DFT results

Q: What does revTPSS give for the (11-20) surface of Cd2Zn3S3Se2 [R3m] (8.0 Å film) (remark: doubtful: it includes the strain energy of another functional's geometry)?
A: The γ_surf is 0.3 J/m^2.

Q: What does DFT-PBE give for MoSi2-type Au2Al (001) (thickness t = 13.1 Å) (remark: doubtful: it includes the strain energy of another functional's geometry)?
A: The γ_surf is 1.1 J/m^2.

Q: What does DFT-PBEsol give for the (001) facet of osbornite (titanium mononitride) (thickness t = 6.3 Å)?
A: The γ_surf is 1.5 J/m^2.

Task: estimate the vdW-DF2 result for the (010) surface of NiSi [Pmmn] (6.5 Å film) (remark: doubtful: it includes the strain energy of another functional's geometry).
Answer: γ_surf 1.1 J/m^2

Task: estimate the optB88-vdW result for the (110) surface of RhNiAl2 [P4/mmm] (6.2 Å film) (remark: doubtful: it includes the strain energy of another functional's geometry).
Answer: γ_surf 1.8 J/m^2

Task: estimate the DFT (LDA) result for the (11-20) surface of Hg2STe [R3m] (4.4 Å film) (remark: doubtful: it includes the strain energy of another functional's geometry).
Answer: γ_surf 0.2 J/m^2

Task: estimate the TPSS result for orthorhombic zinc dichloride (100) (thickness t = 9.6 Å) (remark: doubtful: it includes the strain energy of another functional's geometry).
Answer: γ_surf 0.2 J/m^2

Task: estimate the DFT-PBE result for the (100) surface of VWN2 [Imm2] (7.1 Å film).
Answer: γ_surf 2.6 J/m^2

Task: estimate the DFT-PBEsol result for the (11-20) facet of trigonal indium gallium antimonide (InGaSb2) [No. 156] (thickness t = 6.7 Å).
Answer: γ_surf 0.4 J/m^2

Q: What does DFT-PBEsol give for the (11-20) surface of MgZnSe2 [P3m1] (6.1 Å film)?
A: The γ_surf is 0.4 J/m^2.

Task: estimate the PET-OMAD-S (machine-learned potential) result for 3R-CuRhO2 (11-20) (thickness t = 6.1 Å).
Answer: γ_surf 1.4 J/m^2

Q: What does SevenNet-0 (machine-learned potential) give for the (100) facet of orthorhombic hafnium zirconium nitride (HfZrN) [No. 65] (thickness t = 3.7 Å)?
A: The γ_surf is 1.9 J/m^2.